Simulation summary

A Zn atom (bonded to 3 O; to 4 O without the defect; 2.32 Å from the defect) at an O vacancy (charge 0; the missing O was bonded to 1 In, 1 Ga and 2 Zn; nearest metals Zn at 1.5 Å, Ga at 2.0 Å, Zn at 2.3 Å, In at 2.9 Å and Ga at 3.3 Å) in amorphous InGaZnO4 was studied in HSE06 on r²SCAN geometries (remark: such values missed their lab check; a learned potential made the glass), where its quadrupole coupling C_Q of ⁶⁷Zn equals 50.7 MHz.